r²SCAN+rVV10//rev-vdW-DF2 gives solid Cr(C9H14Si)2 (C9H14Si has SMILES C[Si](C)(C)c1ccccc1) (molecular lattice, space group P212121, primitive-cell Z = 4) (remark: the same calculation in rev-vdW-DF2 missed its lab check on differences between like compounds) a magnitude of the static lattice energy (vibrations neglected) of 125.4 kJ mol⁻¹ and an estimated sublimation enthalpy ΔH$_{sub}$ at 298 K (static ΔE$_{sub}$ − 2RT) of 120.4 kJ mol⁻¹.
PBE0-D4//rev-vdW-DF2 gives the sublimation Mn2(C7H12N3)2(C5H5)2(s) → Mn2(C7H12N3)2(C5H5)2(g) (C7H12N3 has SMILES C1CN=C2[N-]CCCN2C1) (P$\bar{1}$ phase, molecular solid, 1 formula unit in each primitive cell) (remark: the same calculation in rev-vdW-DF2 missed its lab check on differences between like compounds; the crystal's bond lengths may be wrong, to judge by measurements) a magnitude of the static lattice energy (vibrations neglected) of 167.7 kJ mol⁻¹, a solid-to-gas enthalpy change at 298 K of 161.8 kJ mol⁻¹ and a van der Waals (D4) contribution to the static-lattice sublimation energy of 165.3 kJ mol⁻¹.
r²SCAN+rVV10//rev-vdW-DF2 gives the sublimation 1/3 Al3(C6H18PSi2)3H6(s) → AlC6H20PSi2(g) (C6H18PSi2 has SMILES C[Si](C)(C)[P-][Si](C)(C)C) (molecular crystal, space group P63) (remark: the same calculation in rev-vdW-DF2 missed its lab check on differences between like compounds) a magnitude of the static lattice energy (vibrations neglected) of 187.1 kJ mol⁻¹ and a solid-to-gas enthalpy change at 298 K of 180.9 kJ mol⁻¹.
r²SCAN-D4//rev-vdW-DF2 predicts that the sublimation 1/3 Ag3(C10H10F7N2)3(s) → AgC10F7H10N2(g) (C10H10F7N2 has SMILES CC(C)(C)c1cc(C(F)(F)C(F)(F)C(F)(F)F)n[n-]1) (molecular crystal, space group P21/c, 4 formula units per primitive cell, an ordered model of a disordered crystal) (remark: the same calculation in rev-vdW-DF2 missed its lab check on differences between like compounds) has a magnitude of the static lattice energy (vibrations neglected) of 285.6 kJ mol⁻¹ and an estimated sublimation enthalpy ΔH$_{sub}$ at 298 K (static ΔE$_{sub}$ − 2RT) of 280.7 kJ mol⁻¹.